{"formula": "VWFe4", "sg": "F-43m", "xc": "PET-OMat-S (machine-learned potential)", "lowest q = 0 optical phonon frequency ν_opt (minus sign if imaginary) [1/cm]": 94.61}
{"formula": "PdPtNi2Ge2", "sg": "P4mm", "xc": "r2SCAN", "a-axis length [Å]": 3.626, "unit-cell edge length c [Å]": 6.178, "crystallographic density D_x [g/cc]": 11.53, "avg. NN distance r_NN [Å]": 2.391}